According to DFT-r2SCAN, Ni2Cu (space group I4/mmm) has an E_form of 0.04 eV per atom. According to r²SCAN+rVV10, orthorhombic Sr-Ir-Zn compound Sr₂IrZn (space group Amm2, #38) has an E_form of -0.26 eV per atom. According to r²SCAN+rVV10, In3GaSb4 (space group P-43m) has an E_form of -0.19 eV per atom. According to r²SCAN+rVV10, Ag3InI6 (space group C2) has an E_form of -0.39 eV per atom.